DFT-r2SCAN predicts that ScWB4 [Immm] has an electric field gradient V_zz at Sc of 1.81 ×10²¹ V/m², an EFG asymmetry (Sc) of 0.38, an abs(C_Q) for Sc of 9.61 MHz, a highest Sc NQR frequency of 2.03 MHz, an electric field gradient V_zz at W of -10.1 ×10²¹ V/m² and an EFG asymmetry (W) of 0.75.
DFT-r2SCAN predicts that MgZn2O3 [P-3m1] has an electric field gradient V_zz at Mg of 0.22 ×10²¹ V/m², an EFG asymmetry (Mg) of 0.00, an abs(C_Q) for Mg of 1.07 MHz, a highest Mg NQR frequency of 0.320 MHz, an electric field gradient V_zz at Zn of -0.23 ×10²¹ V/m² and an EFG asymmetry (Zn) of 0.00.
r²SCAN+rVV10 gives monoclinic C19H13N [C2/c] an electric field gradient V_zz at N of -9.88 ×10²¹ V/m², an EFG asymmetry (N) of 0.33, an abs(C_Q) for N of 4.89 MHz and a highest N NQR frequency of 4.07 MHz.
DFT-r2SCAN gives hexagonal Ca3Ge5 [P-62m] an electric field gradient V_zz at Ca of -0.76 ×10²¹ V/m², an EFG asymmetry (Ca) of 0.61, an abs(C_Q) for Ca of 0.748 MHz and a highest Ca NQR frequency of 0.154 MHz.
r²SCAN+U gives double perovskite Ca2FeSbO6 an electric field gradient V_zz at Sb of -1.36 ×10²¹ V/m², an EFG asymmetry (Sb) of 0.66, an abs(C_Q) for Sb of 17.8 MHz and a highest Sb NQR frequency of 4.98 MHz.
DFT-r2SCAN gives hexagonal CsV3O6(TeO3)2 [P63] an electric field gradient V_zz at Cs of -0.138 ×10²¹ V/m², an EFG asymmetry (Cs) of 0.00, an abs(C_Q) for Cs of 0.011 MHz, a highest Cs NQR frequency of 0.002 MHz, an electric field gradient V_zz at V of -5.53 ×10²¹ V/m² and an EFG asymmetry (V) of 0.57.
DFT-r2SCAN predicts that hexagonal CsTlSc2S4 [P-6m2] has an electric field gradient V_zz at Sc of 0.63 ×10²¹ V/m², an EFG asymmetry (Sc) of 0.00, an abs(C_Q) for Sc of 3.35 MHz and a highest Sc NQR frequency of 0.719 MHz.
r²SCAN+rVV10 predicts that C6H8N2O3S [P21/c] has an electric field gradient V_zz at S of 2.25 ×10²¹ V/m², an EFG asymmetry (S) of 0.77, an abs(C_Q) for S of 3.78 MHz and a highest S NQR frequency of 2.07 MHz.